Simulation summary

At the DFT (r2SCAN) level, Cu₃Co₃S₈ (R3̄m, rhombohedral) shows a total magnetic moment per atom of 0.00 Bohr magnetons per atom. At the DFT-PBEsol level, Ta₅As₄Se (P6̄m2, hexagonal) shows a modulus of rigidity of 112 GPa and a Young's modulus of 280 GPa. According to DFT (r2SCAN), half-Heusler ZrRhBi has a density ρ of 10.18 g/cm^3, an E_hull (compound itself excluded from the hull) of -233 meV/atom and a cohesive energy (E_coh) of 5.29 eV atom⁻¹. At the a fit to the RPA's screening (on r2SCAN's bands) level, Si₁₇C₁₈ (R3, rhombohedral) shows a range-separation parameter of the model dielectric function of 1.42 Å⁻¹. According to r2SCAN, from the optical spectrum, Y₂Pt₃Al₅ (Cmc2₁, orthorhombic) has a plasma frequency of the Drude term of 3.61 eV. At the DFT (r2SCAN) level, a (130) slab of GdFeNi₂Cu₂ (Cmmm, orthorhombic) shows a surface formation energy of 1.80 J/m^2. According to TASK, Ag₂CdSnO₄ (C2/m, monoclinic) has a calculated energy difference ΔEg between the smallest direct and fundamental band gaps in TASK of 0.33 eV. At the DFT (r2SCAN) level, a (101) slab of La₂GeS (I4₁/amd, tetragonal) shows a workfunction of 2.83 eV. According to r2SCAN+DMFT at 600 K with a fixed double counting, paramagnetic, with an assumed rate for phonons, TmMn₆GaGe₅ (Cmm2, orthorhombic) has an electrical resistivity at 600 K from dynamical mean-field theory of 216 uOhm cm and a thermopower at 600 K from DMFT of -4 uV/K. At the DFT (r2SCAN) level, YTa₃O₆ (P6₃/mcm, hexagonal) shows a modulus of rigidity of 118 GPa and a Young's modulus of 291 GPa. At the DFT (r2SCAN) level, RuBO₃ (R3̄c, rhombohedral) shows a total magnetic moment per atom of 0.00 Bohr magnetons per atom. At the r2SCAN+rVV10 level, Au2SbAsTe2 (Cc) (temperature: 300) shows a r2SCAN BTE lattice thermal conductivity along c at 300 K of 2.96 W m-1 K-1. At the r2SCAN+DMFT at 600 K with no U on the anions level, NbVO₄ (I4₁md, tetragonal) (double counting: following, bands: r2scan, kelvin: 600, wavelength: 633) shows a DMFT-calculated reflectivity R at λ = 633 nm of 20 % and an absorption coefficient at a wavelength of 633 nm from dynamical mean-field theory of 6.1 per μm. According to DFT (r2SCAN), Th₃PaC₄ (Cmmm, orthorhombic) has an average volume per atom of 18.5 Å³/atom. According to r2SCAN+rVV10, Pb3Bi2Te6 (R-3m) has a formation energy per atom of -0.39 eV atom⁻¹. According to r2SCAN+rVV10, NaGaBiSb₃ (Pnma, orthorhombic) has an average volume per atom of 30.6 Å³/atom. According to r2SCAN+U, CuPtO2 (Pmna) (temperature: 300) has a r2SCAN+U BTE 4ph share of heat-carrying phonon scattering at T = 300 K of 14.0 %, a thermal-conductivity-weighted median phonon mean free path Λ50 at 300 K (Boltzmann transport, r2SCAN with Hubbard U) of 193.4 nm and a Δκ_lat/κ_lat on full isotopic enrichment of every element (r2SCAN+U, 300 K) of 2.3 %. At the at 0 K, r2SCAN level, CsVWO6 (Cc) shows a maximum rij^S of 21.48 pm/V, a highest ratio of constant-strain n³r to relative permittivity along the field of 7.41 pm/V and a n³r^S in the optimum orientation of 246.8 pm/V. At the hybrid DFT (HSE06) level, cristobalite-type BAsO₄ (I4̄, tetragonal) (temperature: 300) shows a κph at 300 K along the most thermally conductive direction, from the BTE at the HSE06 level of 45.13 W m-1 K-1, an average isotopically pure lattice thermal conductivity at 300 K (BTE, HSE06) of 41.92 W m-1 K-1, a τ_4ph⁻¹/τ_tot⁻¹ for heat-carrying phonons at T = 300 K (HSE06, Boltzmann equation) of 14.1 %, a κ-weighted median phonon MFP (HSE06, BTE, 300 K) of 79.8 nm, a BTE-calculated a-axis lattice thermal conductivity κL at T = 300 K at the HSE06 level of 45.13 W m-1 K-1 and a κ_lat along the b axis at 300 K from the phonon Boltzmann equation in HSE06 of 45.13 W m-1 K-1. At the isotropic Eliashberg theory in r2SCAN level, Ti₅ON₄ (I4/m, tetragonal) (spin-orbit: if heavy) shows an isotropic Eliashberg Tc of 10.6 K. According to r2SCAN+rVV10, Bi₃Mg₆InAl₂Te₆ (P31m, trigonal) has a calculated energy band gap of 0.75 eV. At the r2SCAN+rVV10 level, ordered CdTe₀.₈₇₅Se₀.₁₂₅ (F4̄3m, cubic) shows a maximum M2 (longitudinal acoustic mode) of 21.00 10⁻¹⁵ s³/kg, a maximum Brillouin figure of merit n⁷p²/(ρv) of 9.9 10⁻⁹ m² s/kg, a dn_avg/dP of -8.59 10⁻³ per GPa and a highest photoelastic stress coefficient of 47.55 per TPa. According to DFT (r2SCAN), Li₂TiS₃ (C2/m, monoclinic) has a total magnetic moment per atom of 0.00 Bohr magnetons per atom. At the DFT (r2SCAN) level, the (110) surface of Fe3Cu3Zn2 (P4/mmm) shows a workfunction of 4.74 eV.